DFT results

| Formula | Case | Functional | Remark | Result |
|---|---|---|---|---|
| amorphous indium gallium zinc oxide with an atomic ratio of In:Ga:Zn = 1:2:1 | In atom (bonded to 4 O and 1 H; to 5 O without the defect; 1.92 Å from the defect) at an O vacancy holding one H (charge +1; as H on metal; the missing O was bonded to 1 In, 2 Ga and 1 Zn; nearest metals Ga at 1.8 Å, Ga at 2.1 Å, In at 2.2 Å, Zn at 2.4 Å and Zn at 3.6 Å) | LAK on r²SCAN geometries | such values missed their lab check, which had only other elements; a learned potential made the glass | ¹¹⁵In C_Q 315 MHz |
| non-crystalline InGaZnO₄ | In atom (with a share of the trapped electrons; neighbours O at 2.19, 2.33, 2.37 and 2.40 Å; nearest metal Zn at 2.68 Å; 2.04 Å from the defect) at an O vacancy holding one H (charge -1; as H on metal; the missing O was bonded to 1 In, 1 Ga and 2 Zn; nearest metals Ga at 2.0 Å, In at 2.1 Å, Zn at 2.3 Å, Zn at 2.4 Å and In at 3.6 Å) | HSE06 on r²SCAN geometries | such values missed their lab check, which had only other elements; a learned potential made the glass; it may ionize in a larger cell; metals trap two of the electrons, and in HSE06 such forms are almost never as stable as charge +1 | ¹¹⁵In C_Q -330 MHz; quadrupolar asymmetry 0.13 |
| non-crystalline In₂O₃ | In atom (bonded to 6 O; 2.29 Å from the defect) at an O vacancy (charge +2; the missing O was bonded to 4 In; nearest metals In at 2.1 Å, In at 2.2 Å, In at 2.3 Å, In at 2.7 Å and In at 3.5 Å) | HSE06 on r²SCAN geometries | such values missed their lab check, which had only other elements; a learned potential made the glass; the structure isn't a minimum in HSE06; includes a lasting rearrangement of the glass | ¹¹⁵In C_Q -204 MHz |
| non-crystalline In-Zn oxide of metal composition In:Zn = 1:3 | In atom (bonded to 5 O at 2.05 to 2.40 Å), defect-free, quenched sample 2 | HSE06 on r²SCAN geometries | such values missed their lab check, which had only other elements; a learned potential made the glass | ¹¹⁵In C_Q -175 MHz |